trigonal Sn3Zr2SSe9 (P3m1) by r²SCANh => calculated smallest direct gap 1.698 eV
In2NP (P3m1), P3m1 order with 38% unlike pairs by GGA-PBEsol => energy of formation 0.04 eV/atom
trigonal tantalum chromium aluminum carbide Ta3CrAl2C2 (P3m1) by SOGGA => volume 13.3 Å³/atom
tetragonal lanthanum gold aluminum germanide La2Au3Al4Ge (P-4m2) by r²SCAN-L (remark: doubtful: it includes the strain energy of another functional's geometry) => energy of formation -0.72 eV/atom